First-principles data

Ru(0001), with a quarter layer of O in hcp hollows (2×2) versus amorphous SiO2 with 4.1 OH per nm², initial uptake of RuO4 with no inhibitor, precursor at 10 Pa
functional: transition-state theory on optB88-vdW//r2SCAN+rVV10 (no better than guessing on published processes)
remark: r2SCAN+rVV10 missed its lab check on sticking probabilities; first steps on ideal surfaces, not a film's selectivity; one patch of a glass that a learned potential made; the limits are for a further step that takes 1 s or no time; the slab has a lower form; this approach missed its lab check on selectivity; uptake on O-covered Ru may be too high
lower limit of log10 of the uptake rate on O-covered Ru over that on SiO2 (150 °C): 10.1
lower limit of log10 of the uptake rate on O-covered Ru over that on SiO2 (250 °C): 9.0
lower limit of log10 of the uptake rate on O-covered Ru over that on SiO2 (350 °C): 8.2
upper limit of log10 of the uptake rate on O-covered Ru over that on SiO2 (150 °C): 22.2
upper limit of log10 of the uptake rate on O-covered Ru over that on SiO2 (250 °C): 21.1
upper limit of log10 of the uptake rate on O-covered Ru over that on SiO2 (350 °C): 20.3